Calculated properties

At the rev-vdW-DF2 level, Ta(CH3OH)(CH3O)2(NH)(ads) on nitrogen-terminated ε-TaN(10-11) shows a Ta-N bond length within the adsorbate of 2.05 Å.